α-cristobalite SiO2(101) surface with 4.9 single silanol groups per nm², band of the Si-O stretch of OH bonded to Ru and Si (one mode per cell) at the reacting site after the step O-Ru(EtCp)* + N2H4 → O-Ru(NHNH2)* + EtCpH (earlier: Ru(EtCp)(dmpd) binds at O-H and loses dmpd as Hdmpd; dmpd = 2,4-dimethylpentadienyl), cell area 1.6 nm²
functional: r2SCAN+rVV10
remark: the product may have lower forms
mean length of the bonds involved in the stretch: 1.662 angstrom
bond-parallel Cartesian force constant k∥ between the two bonded atoms: 21.2 eV/Å²